DFT results

Calculations on N substituting for O (site 3 of 7) in La2Zr2GeO9 (C2/m) (1 in 18) with PBEsol yield a substitution energy of 4.94 eV. Calculations on Zr substituting for Hf in Be17Hf2 (R-3m) (1 in 4) with r2SCAN yield a substitution energy of -0.11 eV. With PBEsol, we obtain for a substitutional Sc impurity at the Ta site (Sc_{Ta}) in HfTaVSi₆ (P2, No. 3) (1 in 4) a substitution energy of 0.54 eV. With r2SCAN, we obtain for a substitutional Ta impurity at the Ti site (Ta_{Ti}) in TiPtCu₄ (F4̄3m, No. 216) (1 in 4) a substitution energy of 0.56 eV. Calculations on a substitutional Te impurity at the Br site (Te_{Br}) in Tl₂PdCl₃Br (Amm2, No. 38) (1 in 4) with r2SCAN yield a substitution energy of 1.89 eV. With PET-OMAD-S (machine-learned potential), we obtain for a substitutional Ba impurity at the La site (Ba_{La}) (8-fold site) in La₄IrO₇ (C2/m, No. 12) (1 in 12) a substitution energy of 1.07 eV. Calculations on a substitutional Br impurity at the Te site (Br_{Te}) in CdHg₂Se₂Te (Cm, No. 8) (1 in 6) with PBEsol (remark: doubtful: it includes the strain energy of another functional's geometry) yield a substitution energy of -0.37 eV. With LDA, we obtain for a substitutional Cl impurity at the Se site (Cl_{Se}) (3-fold site) in RbTlCdSe₂ (C2/m, No. 12) (1 in 12) (remark: doubtful: it includes the strain energy of another functional's geometry) a substitution energy of -0.42 eV. With r2SCAN+rVV10, we obtain for a substitutional Ag impurity at the Zn site (Ag_{Zn}) in chalcopyrite zinc tin phosphide (1 in 8) (remark: doubtful: it includes the strain energy of another functional's geometry) a substitution energy of 1.67 eV. Calculations on Cu substituting for Si in Ni6SiSb (P4/mmm) (1 in 4) with HSE06 yield a substitution energy of 2.02 eV. Calculations on a substitutional Cu impurity at the Pd site (Cu_{Pd}) in Ba₄PdP₂ (I4̄2d, No. 122) (1 in 4) with LDA (remark: doubtful: it includes the strain energy of another functional's geometry) yield a substitution energy of 1.15 eV. With HSE06, we obtain for a substitutional Lu impurity at the Y site (Lu_{Y}) in LaY₂Ir₇Cu₂ (C2/m, No. 12) (1 in 6) a substitution energy of 0.02 eV.